{"formula": "SrMgLaIn", "sg": "F4̄3m", "case": "point defect V_{La}⁰, 32-atom supercell", "xc": "DFT (PBEsol)", "density of states within about 0.4 eV of the Fermi level [states/eV per atom]": 0.718}
{"formula": "TiNiAl₃", "sg": "Cmcm", "xc": "MACE-MPA-0 (machine-learned potential)", "remark": "doubtful: it relaxed to a cell whose proportions differ from the given one's by over 8%", "shear modulus (Hill average) [GPa]": 40.60, "Young's modulus (Hill average) [GPa]": 109.7, "highest zone-centre vibration of the computed cell [cm⁻¹]": 340.7, "energy of mixing from Ti2Al3 and Ni2Al3 in the I4/mmm structure [meV/atom]": 129.3, "Poisson's ratio (Hill average)": 0.351, "longitudinal speed of sound in a polycrystal [km/s]": 6.460}
{"formula": "open-framework elemental silicon (Si24)", "case": "point defect Pb_{Si} (site 3 of 3), 1 of 60 replaced", "measured": "undoped Si (Si24, orthorhombic, Cmcm): band gap = 1.3 eV (direct, approximate value)", "xc": "GW (G0W0@PBEsol)", "computed widest gap near the Fermi level [eV]": 0.762, "computed gap between filled and empty levels [eV]": 0.762}
{"formula": "CaAlF₆", "sg": "Fm3̄m", "xc": "DFT (PBEsol)", "density of states within about 0.2 eV of the Fermi level [states/eV per atom]": 1.379, "shear modulus (Hill average) [GPa]": 20.22, "Young's modulus (Hill average) [GPa]": 54.66, "elastic constant C11 [GPa]": 149.3, "elastic constant C12 [GPa]": 17.51, "elastic constant C44 [GPa]": 6.51}
{"formula": "In2Ga2Te3S3", "sg": "Cm", "xc": "HSE06+D3(BJ)", "median energy of the optical transitions [eV]": 5.011}
{"formula": "Rh₂ZnGe", "sg": "Fm3̄m", "case": "point defect V_{Ge}⁰, 32-atom supercell", "xc": "HSEsol", "density of states within about 0.4 eV of the Fermi level [states/eV per atom]": 0.162}
{"formula": "CaLaPd₂As₂", "sg": "P3̄m1", "xc": "DFT (PBEsol)", "lowest optical phonon at the zone centre (negative if imaginary) [cm⁻¹]": 55.88}
{"formula": "YInZnS₃", "sg": "Cmcm", "case": "point defect Zn_{In}⁰, 36-atom supercell", "xc": "DFT (PBEsol)", "remark": "doubtful", "computed widest gap near the Fermi level [eV]": 0.710}
{"formula": "CuMnTe₂", "sg": "P4̄m2", "case": "point defect Cuᵢ⁰, 32-atom cell, μi = μi(pure element)", "xc": "optPBE-vdW", "remark": "doubtful: it includes the strain energy of another functional's geometry", "formation energy [eV]": 0.06}
{"formula": "Ba₂AgZn₃Sb₄", "sg": "C222", "case": "point defect Sn_{Sb} (site 1 of 3), 1 of 12 replaced", "xc": "DFT (PBEsol)", "density of states within about 0.4 eV of the Fermi level [states/eV per atom]": 0.247}
{"formula": "Ti₄GaGe₇", "sg": "C2", "case": "point defect Al_{Ge} (site 1 of 5), 1 of 28 replaced", "xc": "DFT (PBEsol)", "density of states within about 0.4 eV of the Fermi level [states/eV per atom]": 0.312}
{"formula": "Pt4GaSi", "sg": "P4/mmm", "case": "Zn substituting for Ga, 1 in 4", "xc": "r2SCAN meta-GGA", "lattice constant a [Å]": 4.051, "lattice constant c [Å]": 5.785, "mean distance from the doped site to its 8 nearest neighbours [Å]": 2.523, "change in volume per atom [%]": -0.074}
{"formula": "MnFeAs", "sg": "F-43m", "case": "(110) surface, 3.8 Å film", "xc": "r2SCAN meta-GGA", "computed band gap [eV]": 0.00}
{"formula": "Hf2O", "sg": "Pnnm", "xc": "r2SCAN meta-GGA", "remark": "doubtful: two programs disagree under PBEsol", "lattice constant a [Å]": 5.073, "lattice constant b [Å]": 5.707}
{"formula": "In₄GaP₄As", "sg": "I4̄m2", "case": "point defect Se_{P} (next to 4 In), 1 of 12 replaced", "xc": "HLE16", "computed widest gap near the Fermi level [eV]": 0.822, "computed gap between filled and empty levels [eV]": 0.000}
{"formula": "Y₈ZnTe₄Se₃", "sg": "R3̄m", "xc": "DFT-LDA", "density of states within about 0.4 eV of the Fermi level [states/eV per atom]": 0.472}